1. B2 RuAl, uniaxial ε_[001] = +1.6%, ε_⊥ = 0: PET-MAD-S 1.6 (machine-learned potential) softest optical mode frequency at q = 0 (negative if unstable) 308.8 cm⁻¹
2. Zr₃Mo₃C₂N₄ (P3m1): PET-MAD-S 1.6 (machine-learned potential) softest optical mode frequency at q = 0 (negative if unstable) 77.74 cm⁻¹
3. cubic perovskite BaTiO₃, uniaxial ε_[110] = -2.4%, ε_⊥ = 0: r2SCAN meta-GGA softest optical mode frequency at q = 0 (negative if unstable) -213.3 cm⁻¹
4. Na₆Se₂O₈FCl (Fm3̄m): DFT (PBEsol) softest optical mode frequency at q = 0 (negative if unstable) 57.85 cm⁻¹
5. LiCdPtSn (F4̄3m), lattice fixed to that of LiMgPtSn: PET-MAD-S 1.6 (machine-learned potential) softest optical mode frequency at q = 0 (negative if unstable) 127.4 cm⁻¹
6. Ni₂Zn₂SbAs (P4mm), uniaxial [001] strain of -1.5%: PET-OMat-S (machine-learned potential) softest optical mode frequency at q = 0 (negative if unstable) 83.18 cm⁻¹
7. CaCdAsI (Pmm2): DFT (PBE) softest optical mode frequency at q = 0 (negative if unstable) 31.93 cm⁻¹
8. 2H-CuScO2 (P63/mmc): DFT (PBE) softest optical mode frequency at q = 0 (negative if unstable) 52.88 cm⁻¹, mean clamped-ion dielectric constant 5.860, directionally averaged long-wavelength refractive index 2.421, n_e − n_o -0.154
9. MgZnO₂ (P3m1), under biaxial strain of +0.8% in the (0001) plane: DFT (PBE) softest optical mode frequency at q = 0 (negative if unstable) 134.7 cm⁻¹, mean clamped-ion dielectric constant 3.786
10. GaVC₂ (P6₃mc): PET-OMat-S+D3(BJ) (machine-learned potential) softest optical mode frequency at q = 0 (negative if unstable) 69.58 cm⁻¹
11. TiSiC₂ (P6₃mc), under biaxial strain of -0.8% in the (112̄0) plane: DFT (PBE) softest optical mode frequency at q = 0 (negative if unstable) 80.21 cm⁻¹
12. Sc₄AlGaN₆ (C2): DFT (PBE) softest optical mode frequency at q = 0 (negative if unstable) 138.9 cm⁻¹, mean clamped-ion dielectric constant 9.245
13. HfMoN2 (P-6m2): MACE-MPA-0 (machine-learned potential) (remark: doubtful: it relaxed to a cell whose proportions differ from the given one's by over 8%) softest optical mode frequency at q = 0 (negative if unstable) -71.19 cm⁻¹
14. cubic CaTiO₃ (Pm3̄m): DFT (PBEsol) softest optical mode frequency at q = 0 (negative if unstable) -138.6 cm⁻¹, mean clamped-ion dielectric constant 6.336, directionally averaged long-wavelength refractive index 2.517, n_e − n_o 0.000 [experimental value: CaTiO3 (Pnma): electronic permittivity 6 (square of refractive index); CaTiO3 (perovskite, Pnma): refractive index 2.38 (at 589 nm, single value), size of the birefringence 0.017 (at 589 nm)]
15. MnAuSb (F4̄3m): DFT (PBE) (remark: not the ground state) softest optical mode frequency at q = 0 (negative if unstable) 121.2 cm⁻¹
16. Sr₂HfRuO₆ (I4/m): MACE-MPA-0 (machine-learned potential) softest optical mode frequency at q = 0 (negative if unstable) -35.95 cm⁻¹
17. Fe₂MnPt₃Ni₂ (Pmmm): MACE-MPA-0 (machine-learned potential) softest optical mode frequency at q = 0 (negative if unstable) 87.90 cm⁻¹
18. L12 Pd₃Au (Pm3̄m), under biaxial strain of -2% in the (110) plane: r2SCAN meta-GGA softest optical mode frequency at q = 0 (negative if unstable) 119.0 cm⁻¹
19. SbNbO4 (P21/c), started as P21/c: r2SCAN meta-GGA softest optical mode frequency at q = 0 (negative if unstable) 47.47 cm⁻¹, mean clamped-ion dielectric constant 5.220, directionally averaged long-wavelength refractive index 2.285 [experimental value: SbNbO4 (stibiocolumbite, Pna21): refractive index 2.4588 (single crystal, at 589 nm, greatest principal value)]
20. TiS2 (P42/nmc), at 8 GPa: PET-MAD-S 1.6 (machine-learned potential) softest optical mode frequency at q = 0 (negative if unstable) -118.8 cm⁻¹
21. 2H-SiC (P63mc), -1.5% biaxial strain in the (0001) plane: GFN1-xTB (tight binding) softest optical mode frequency at q = 0 (negative if unstable) 235.1 cm⁻¹
22. InB₃Sb₄ (R3m): PET-OMAD-S (machine-learned potential) softest optical mode frequency at q = 0 (negative if unstable) 32.51 cm⁻¹
23. Mg₃ZnO₄ (P4/mmm), 2.5 GPa: DFT (PBEsol) softest optical mode frequency at q = 0 (negative if unstable) 147.0 cm⁻¹
24. Si₅C₃ (P4̄3m), lattice fixed to that of Ge₅C₃: DFT (PBEsol) softest optical mode frequency at q = 0 (negative if unstable) 246.4 cm⁻¹